DFT results

Task: estimate the r²SCAN with semicore states result for a Zn atom (bonded to 4 O at 1.91 to 2.03 Å) in a-InGaZnO (In:Ga:Zn = 5:1:3) (pristine, quenched model 4) (remark: such values missed their lab check; a learned potential made the glass).
Answer: electric quadrupole interaction constant C_Q(⁶⁷Zn) -18.2 MHz